Computed values

At the DFT-PBEsol level, the Al vacancy on the Al/Ru-terminated (110) surface of CsCl-type RuAl (ideal bulk-truncated surface) (remark: the same calculation in r2SCAN missed its lab check on pure metals' adatoms; its lowest form is Ru vacancy plus Ru on Al's site; uses lower magnetic states in which it wasn't relaxed) shows a migration barrier parallel to [001] of 1.49 eV, a Q<sub>∥</sub> (E<sub>f</sub> + E<sub>m</sub>) for diffusion parallel to [001], stoichiometric crystal at 300 °C of 2.98 eV, an energy of the saddle point for diffusion in the [001] direction with respect to the unreconstructed defect of 0.69 eV, an E<sub>m⊥</sub>, migration barrier perpendicular to the [001] direction of 1.58 eV, an activation energy for diffusion perpendicular to [001] (formation + migration), stoichiometric crystal at 300 °C of 3.07 eV and an energy of the saddle point for diffusion perpendicular to [001] with respect to the unreconstructed defect of 0.78 eV.
According to DFT-r2SCAN, Nb<sub>7</sub>As<sub>4</sub> (C2/m, no. 12) (r2SCAN-relaxed structure, b < c < a) has a product of bulk resistivity and electron mean free path ρ<sub>0λ</sub> (constant λ, conductivity averaged over directions) of 22.3 ×10⁻¹⁶ Ω m².
According to ωB97M-V/SMD//B3LYP-D4, the aqueous cleavage of the Si-O bond of Si(OSiH3)2(OH)-OSiH3 (a cluster model of SiO2) by H3PO4 with H3O⁺ (3 further explicit waters, etchant at 1 mol/L, its parts already together, associative path) (remark: this method missed its lab check) has a gas-phase electronic energy term in the Gibbs free energy barrier ΔG‡ at 25 °C of -45.6 kJ/mol, a solvation contribution to the Gibbs free energy of activation (implicit solvent, 25 °C) of 40.8 kJ/mol, a ΔZPVE term in ΔG‡ (25 °C) of 7.9 kJ/mol, a thermal enthalpy contribution to ΔG‡ at 25 °C of -5.6 kJ/mol and a −TΔ‡S (25 °C) of 73.1 kJ/mol.
According to transition-state theory on optB88-vdW//r²SCAN+rVV10, the reaction O-H* + SiHCl3 → O-SiHCl2* + HCl on SiOCH model surface of methylated a-SiO<sub>2</sub> (2.8 Si-CH<sub>3</sub>/nm², 1.4 OH/nm²) (10 Pa gas pressure, 1.45 nm² cell) (remark: not checked against measurements; one patch of a glass that a learned potential made; the slab may have a lower form) has an activation energy from the local Arrhenius slope for gaseous product desorption at 250 °C of 0.21 eV and a log10 k in s⁻¹ for the product desorption step at 250 °C of 12.0.
At the DFT-r2SCAN level, a Ga atom (bonded to 5 O; 2.56 Å from the defect) at interstitial H (charge -1; as H on metal; nearest metals Zn at 1.6 Å, Ga at 2.6 Å, Ga at 2.7 Å, Ga at 3.1 Å and Ga at 3.1 Å) in amorphous In-Ga-Zn oxide (In:Ga:Zn = 2:3:1) (remark: such values missed their lab check; a learned potential made the glass; usually not the lowest form at this charge) shows a ⁷¹Ga C_Q of -17.4 MHz and an electric-field-gradient (EFG) asymmetry η of 0.13.
At the rev-vdW-DF2 level, an adlayer of NH2 on Co/Si-terminated CoSi(100) (1.17 nm² cell) (remark: the surface itself rearranges) shows a Φ at 8.5 adsorbates per nm² of 2.66 eV, an average Bader charge per adsorbate at a coverage of 8.5 nm⁻² of -0.67 e, a Φ at 10.2 adsorbates per nm² of 2.83 eV, an average Bader charge per adsorbate at a coverage of 10.2 nm⁻² of -0.65 e, a Φ at 11.1 adsorbates per nm² of 2.92 eV and an average Bader charge per adsorbate at a coverage of 11.1 nm⁻² of -0.66 e.
According to LAK + Landauer transport, the Σ7 (21-30)[0001] symmetric tilt grain boundary in AlB2-type TiB2 (remark: the same calculation in r2SCAN missed its lab check on pure metals' clean boundaries) has an AR of 2.42 fΩ m², a mean probability of electron backscattering at the interface of 46.7 % and an area-normalised Landauer conductance, G/A of 0.1927 ×10¹⁵ S/m².
According to r²SCAN with semicore states, an O atom (bonded to 1 In and 3 Zn at 1.92 to 2.31 Å) in amorphous In-Ga-Zn oxide (In:Ga:Zn = 1:1:2) (defect-free, quenched sample 3) (remark: such values missed their lab check; a learned potential made the glass) has a ¹⁷O quadrupolar coupling constant C_Q of -1.17 MHz.
At the DFT-r2SCAN level, Ni on Ti's site in anatase TiO2 (I41/amd) (in its lowest form at each charge) (remark: the supercell may bias an open shell's anisotropy; not checked against measurements) shows a strain derivative of the defect formation energy, dE_f/dε, for biaxial tension in the (001) plane, q = -1, E<sub>F</sub> at the VBM of -101 meV/% and a strain sensitivity of the charged-state formation energy at the VBM, q = -1, uniaxial tensile stress along [100], signed per unit tensile strain of -41 meV/%.
According to HSE06 on r²SCAN+rVV10 geometries, polar orthorhombic (Pca21) Hf0.5Zr0.5O2 with S on 3.12% of the anion sites (stress-free, one quasi-random Hf16Zr16O62S2 cell, uniform polarization reversal through the tetragonal structure) (remark: not checked against measurements; the tetragonal structure is distorted) has a polarization switching barrier of 71.3 meV per formula unit.
At the HSE06 on r²SCAN geometries level, an O atom (bonded to 1 Ga and 3 Zn; 3.64 Å from the defect) at an O vacancy holding two H (charge +2; as one H on metal and a hydroxyl; the missing O was bonded to 1 Ga and 2 Zn; nearest metals Ga at 2.1 Å, Zn at 2.2 Å, Zn at 2.5 Å, Zn at 3.3 Å and Ga at 3.9 Å) in low-density a-InGaZnO<sub>4</sub> model with ρ = 5.53 g·cm⁻³ (remark: such values missed their lab check; a learned potential made the glass) shows a ¹⁷O quadrupolar coupling constant C_Q of 2.09 MHz.
According to r²SCAN+rVV10 on rev-vdW-DF2 geometries, an ordered monolayer of the amine C10H6F17N (R-NH2 → RNH2*, R = 1H,1H,2H,2H-perfluorodecyl) on clean Cu(111) (2-molecule cell, 3.64 molecules/nm²) (remark: this kind of calculation missed its lab check; such changes were mostly too negative) has a change in work function after coating (Δφ) of -1.44 eV.
According to optB86b-vdW on r²SCAN geometries, Co migration by the vacancy mechanism in Ir (Fm-3m) (on Ir's site, paired with a vacancy of Ir) has a local magnetic moment on Co in the transition state of 0.91 μB.
At the DFT-r2SCAN level, a Ge dangling bond (backed by two Ge and one O) near the interface of Al2O3 on Ge(001) (0.8 Å into the Ge from interface 1, the upper (001) face of Ge against Al2O3, Fermi level at the VBM of Ge, against H2 molecules) (remark: one site in one model; not checked against measurements) shows a defect formation energy from the H-passivated site, charge state 0 of 0.79 eV and a defect formation energy from the H-passivated site, charge state -1 of 0.69 eV.
At the B2GP-PLYP-D3(BJ)//ωB97X-D3(BJ) level, the gas-phase dissociative ionization e⁻ + VCl3(NHMe) → VCl2(NHMe)⁺ + Cl + 2 e⁻ (remark: not checked against measurements; the double hybrid and the other functionals disagree; spin-contaminated) shows a thermochemical reaction threshold ΔE(0 K) of 10.88 eV.
At the DFT-r2SCAN level, Ni-site Mg at the [1-10] symmetric tilt Σ3 (112) grain boundary in CsCl-type NiAl (areal solute density 1/0.80 nm⁻²) (remark: not checked against measurements) shows a ΔW<sub>sep</sub> per solute atom (Rice-Wang), solute at the most stable site of either fracture surface, negative for embrittlement of -1.93 eV, a ΔW<sub>sep</sub> per unit area with the solute on its preferred fracture surface, at the most stable site of -0.38 J/m² and an E(solute at its most stable site on either fracture surface) − E(solute substituted in bulk NiAl) of -2.41 eV.
At the PBE0-D3(BJ) on r²SCAN+rVV10 geometries level, one triplet O2 molecule in Al<sub>2</sub>SiO<sub>5</sub> glass (at one cell's bottleneck, in a ring of 2 Al, 3 Si and 5 O atoms, centred 1.64 Å from the nearest atom of the undisturbed glass, closest contact O to Al 2.01 Å) (remark: not checked against measurements; a learned potential made the glass; the search can miss sites where the gas takes an electron or reacts) shows a permeation barrier (highest point on the lowest-barrier path through the glass, relative to the free gas) of 2.97 eV and an activation energy for diffusion, from the most stable site to the top of the easiest path through the glass of 2.28 eV.
According to r²SCAN-D4//ωB97X-D3(BJ), the EI fragmentation pathway BaS + e⁻ → Ba⁺ + S + 2e⁻ (gas phase) (remark: not checked against measurements) has a thermochemical reaction threshold ΔE(0 K) of 9.91 eV.
According to one-shot HSE06 on r²SCAN+rVV10 orbitals and geometries, a free-standing ZrO<sub>2</sub> slab (parent phase: tetragonal P42/nmc, orientation: (001), cation layers: 6) (indexing cell 3.6 Å × 3.6 Å × 5.2 Å, NH<sub>3</sub> uptake of 2 per 26 Å² per side) (remark: this method missed its lab check; it may have no barrier to the lower form; sensitive to the arrangement of H; only metastable; the k-mesh can miss a band edge) has an IP (bulk VBM, average of both sides) of 5.22 eV.
At the transition-state theory on HSE06-D3(BJ)//r²SCAN+rVV10 level, the reaction Hf(NMe2)4 → HfC6H18N3* + C2H6N(H)* (in which the surface's O-H bond parts, with what it took from the surface in brackets; Hf(NMe2)4 = tetrakis(dimethylamido)hafnium) on OH-covered m-HfO<sub>2</sub>(-111) (terminal hydroxyls: 2.3 nm⁻², bridging hydroxyls: 2.3 nm⁻²) (10 Pa gas pressure, 1.31 nm² cell) (remark: r2SCAN+rVV10 missed its lab check on sticking probabilities; with estimated vibrations) shows a log10 of the first-order rate constant for reaction of the adsorbed species, in s⁻¹, at 250 °C of 2.4.
At the ωB97M-V//ωB97X-D3(BJ) level, gaseous Cu(OH)(Me-amd)⁺ (triplet, cation of: (N,N'-dimethylacetamidinato)(hydroxo)copper) (remark: the singlet is spin-contaminated, so the true gap is probably about twice this; a ground state's spin is unsure) shows a singlet–triplet electronic energy gap (E<sub>S</sub> − E<sub>T</sub>) of 0.07 eV.
At the optB88-vdW//rev-vdW-DF2 level, *SiH<sub>2</sub>F<sub>2</sub> → *SiHF<sub>2</sub> + *H over Ru(0001) (remark: the same calculation in rev-vdW-DF2 missed its lab check; it probably has a faster way to split; no saddle was found on the path; a reactant or product has no intact minimum) shows a highest energy on the proposed pathway, relative to the vapour-phase reactant of -0.27 eV.
According to rev-vdW-DF2, P-for-S substitution in a freestanding 1T-phase HfS<sub>2</sub> monolayer (remark: a carrier spreads over the cell; not checked against measurements) has a formation energy when neutral (from black P and α-S) of 2.88 eV.
According to ωB97M-V/SMD//B3LYP-D4, the aqueous hydrolysis of the silicon model compound SiH(OH)<sub>2</sub>-SiH<sub>3</sub> at the Si-Si bond (model with 3 extra explicit waters, reacting directly in pure water without forming an adduct) (remark: this method missed its lab check; the change with temperature is unreliable) has a largest free energy barrier at 80 °C measured from the reactants or any preceding minimum of 103.5 kJ/mol, a common logarithm of the transition-state theory (TST) rate per bond per second in pure water at 80 °C of -2.4, a largest free energy barrier at 160 °C measured from the reactants or any preceding minimum of 117.6 kJ/mol and a common logarithm of the transition-state theory (TST) rate per bond per second in pure water at 160 °C of -1.2.
According to DFT-r2SCAN, B on Si's site next to interstitial H in diamond cubic Si (Fd-3m) (charge 0, C3v symmetry, local vibrational mode: the highest of 3, an asymmetric B-H-Si stretch) (remark: rough, as the stretch pulls hard on its neighbours) has a harm. freq. of 1996 cm^-1, a harmonic vibrational frequency (64-site supercell, single k-point) of 1983 cm^-1 and a harmonic frequency with the defect's H replaced by D of 1425 cm^-1.
At the RPBE level, substitutional Si on the Ni sublattice at the Σ5 (210)/[001] STGB in fluorite NiSi<sub>2</sub> (1 antisite/1.30 nm²) (remark: not checked against measurements; the fracture surfaces are metastable; the cut leaves faces that lie above the crystal's plain ones) shows an E<sub>seg</sub>(free surface) − E<sub>seg</sub>(interface) per antisite atom in the Rice-Wang model, with E<sub>seg</sub> negative if bound and the most stable site on either fracture surface of -0.65 eV.
According to DFT-HSE06, the sodium interstitial in GaAs (gallium(III) arsenide) (net charge +1 e) has a Na–Ga distance to the 4 nearest Ga neighbors of 2.63 Å, a Na–Ga bond-stretching stiffness for each of the 4 Ga atoms closest to Na of 3.1 eV/Å², a Na–As distance to the 6 nearest As neighbors of 2.86 Å and a Na–As bond-stretching stiffness for each of the 6 As atoms closest to Na of 1.6 eV/Å².
At the B2GP-PLYP-D3(BJ)//ωB97X-D3(BJ) level, the gas-phase dissociative ionization e⁻ + HNiPr2 → (CH3)2CHNHC(CH3)2 + H⁺ + 2 e⁻ (parent molecule: diisopropylamine) (remark: this method's mean absolute error is over its lab check's limit) shows a thermochemical reaction threshold ΔE(0 K) of 17.27 eV.
According to transition-state theory on rev-vdW-DF2//r²SCAN+rVV10 (no better than guessing on published processes), the initial uptake of RuO4 after the inhibitor butylphosphonic acid (100 Pa; a layer with a one-molecule gap in each cell wherever it stays) on clean TiN(100) vs. a-SiO<sub>2</sub> with 4.1 OH/nm² (at 10 Pa precursor) (remark: this method missed its lab check on sticking probabilities; first steps on ideal surfaces, not a film's selectivity; one patch of a glass that a learned potential made; the slab has a lower form; this approach missed its lab check on selectivity; uptake on TiN(100) is rough) has a log₁₀ of the uptake selectivity ratio, TiN(100) over SiO<sub>2</sub>, at 150 °C of 10.7, a log₁₀ of the uptake selectivity ratio, TiN(100) over SiO<sub>2</sub>, at 250 °C of 9.3 and a log₁₀ of the uptake selectivity ratio, TiN(100) over SiO<sub>2</sub>, at 350 °C of 9.2.
According to ωB97M-V/SMD//B3LYP-D4, Si–Cl bond cleavage by F⁻ in Si(SiH<sub>3</sub>)<sub>3</sub>–Cl (a cluster model of halogen-etched silicon) in aqueous solution (no further explicit waters, etchant at 1 mol/L, direct path with no adduct) (remark: this method missed its lab check; the change with temperature is unreliable; rough, as its top isn't a saddle; with so few waters the separated reactants lie too high, so the etchant seems too reactive) has a largest free energy barrier at 80 °C measured from the reactants or any preceding minimum of 24.1 kJ/mol and a log10(k<sub>Eyring</sub>/s⁻¹) per bond at 80 °C with 1 mol/L etchant of 9.3.
At the RPBE level, B at the Rh(111)/TiN(001) coincidence interface (one impurity atom per 1.00 nm², near-coincidence match of 16:11 surface cells, in-plane rotation 4.3°, misfit accommodated by straining TiN 2.4% and -0.8%) (remark: the same calculation in r2SCAN missed its lab check; an idealized interface, with no sites tried inside the TiN) shows a Rice-Wang embrittlement energy per solute atom, signed negative for embrittlers and positive for cohesion enhancers, solute ending up on the TiN fracture surface of 2.97 eV.
According to HSE06 on r²SCAN geometries, the N vacancy at the threading edge (a-type) dislocation in GaN (P63mc) (Burgers vector 1/3⟨11-20⟩, line along [0001], glide plane (1-100), core structure: 5/7 ring, one defect per 10.4 Å of line) (remark: the same calculation in r2SCAN missed its lab check in Si) has a binding energy to the dislocation in charge state +1 (positive = attractive) of 2.58 eV.